Calculated properties

Compound  Symmetry  Case  Method  Remark  Axial component b of the ¹⁸¹Ta hyperfine tensor (A∥ = A_iso + 2b) [MHz]
HfO2  Pca21  La on Hf's site next to Ta on Hf's site, charge -1, spin 1/2, about C1 symmetry, nucleus: Ta with 7 O at 1.94 to 2.26 Å, part of the defect and with the most spin  PBEsol on HSE06 geometries  transition-metal guests' couplings missed their lab check; the electron may be partly the host's own; the orbital term is left out, and may be large; the isotropic part lacks core polarization  67.9
monoclinic ZrO2  P21/c  Sr on Zr's site next to Ta on Zr's site, charge 0, spin 1/2, about C1 symmetry, nucleus: Ta with 7 O at 1.86 to 2.26 Å, part of the defect, 3.92 Å from the atom with the most spin  DD-PBE0 on HSE06 geometries  transition-metal guests' couplings missed their lab check; this charge is never the stable one; the isotropic part lacks core polarization  0.11
ordered Hf₀.₅Zr₀.₅O₂  Pc  tantalum replacing hafnium paired with carbon replacing oxygen, polar orthorhombic phase, Hf and Zr in alternate (001) planes, charge 0, spin 1/2, on the O site with 2 Hf and 1 Zr at a mean 2.11 Å, about C1 symmetry, nucleus: Ta with 1 C at 1.97 Å and 6 O at 2.04 to 2.26 Å, part of the defect, 1.97 Å from the atom with the most spin  DD-PBE0 on HSE06 geometries  transition-metal guests' couplings missed their lab check; this charge is never the stable one; the orbital term is left out, and may be large; the isotropic part lacks core polarization  -11.2